* clean Ru(0001), reaction RuCpEt(CO)2 → C9H9O2Ru* + H* (by C-H scission; RuCpEt(CO)2 = dicarbonyl(cyclopentadienyl)(ethyl)ruthenium) at a full inhibitor layer of (dimethylamino)trimethylsilane (bound by SiMe3(NMe2) → SiC5H14N* + ½ H2; 1.9 per nm²), 1.57 nm² of surface per supercell: optB88-vdW//r2SCAN+rVV10 (remark: not checked against measurements; an unconfirmed saddle; the inhibitors move aside, over an unknown barrier) ETS relative to the separated reactants 0.36 eV, barrier height measured from the adsorbed state 1.02 eV, ΔE‡ shift of the TS level by the inhibitor (inhibited − uninhibited, best site on each) 2.58 eV
* bare Co(0001), reaction Hf(NMe2)4 → Hf(NMe2)3* + NMe2* (Hf(NMe2)4 = tetrakis(dimethylamido)hafnium) at a full inhibitor layer of acetylacetone (enol) (bound by Hacac → C5H7O2* + ½ H2; 2.7 per nm²), less one molecule per cell,, 1.47 nm² cell: r2SCAN+rVV10 (remark: not checked against measurements; an unconfirmed saddle; the inhibitors move aside, over an unknown barrier) ETS relative to the separated reactants -0.46 eV, barrier height measured from the adsorbed state 0.27 eV
* clean W(110), reaction MoF6 → MoF5* + F* at a full inhibitor layer of acetylacetone (enol) (bound by Hacac → C5H7O2* + ½ H2; 2.7 per nm²), less one molecule per cell,, 1.48 nm² of surface per supercell: rev-vdW-DF2//r2SCAN+rVV10 (remark: not checked against measurements; from a constrained structure, not a true saddle) ETS relative to the separated reactants -3.63 eV, ΔE‡ shift of the TS level by the inhibitor (inhibited − uninhibited, best site on each) -1.02 eV
* amorphous Al2O3 surface with an OH density of 7.2 nm⁻², reaction O-[C3H9Si]* + Ru(EtCp)2 → O-Ru(EtCp)* + [C3H9Si]EtCp (Ru(EtCp)2 = bis(ethylcyclopentadienyl)ruthenium) at a full inhibitor layer of (dimethylamino)trimethylsilane (bound by SiMe3(NMe2) + H* → SiC3H9* + C2H7N; 2.7 per nm²), less one molecule per cell,, 1.11 nm² of surface per supercell: optB88-vdW//r2SCAN+rVV10 (remark: not checked against measurements; one patch of a glass that a learned potential made; the slab has a lower form) ETS relative to the separated reactants 2.26 eV, barrier height measured from the adsorbed state 3.48 eV, ΔEr for forming the adsorbed products from the non-interacting reactants 1.94 eV, reaction energy from the separated reactants to the separated products 3.16 eV